Simulation summary

crystal, symmetry, case, theory, result
ZnO, P6_3mc, "wurtzite structure, under a constant hydrostatic pressure of 4 GPa, in shear on (0001) along [1-100], other stresses relaxed, stress and strain counted from the hydrostatic state", RPBE, true shear stress (at 21% shear strain) 6.17 GPa; true shear stress (at 24.5% shear strain) 6.78 GPa; true shear stress (at 28% shear strain) 7.23 GPa; true shear stress (at 31.5% shear strain) 7.50 GPa; true shear stress (at 33.4% shear strain) 7.54 GPa; true shear stress (at 35% shear strain) 7.52 GPa
ZrAl3, I4/mmm, "D023 structure, in shear on (001) along [110], other stresses relaxed", DFT (r2SCAN), true shear stress (at 1.4% shear strain) 1.30 GPa; true shear stress (at 3.5% shear strain) 3.22 GPa; true shear stress (at 7% shear strain) 6.28 GPa; true shear stress (at 10.5% shear strain) 8.98 GPa; true shear stress (at 14% shear strain) 11.3 GPa; true shear stress (at 17.5% shear strain) 13.1 GPa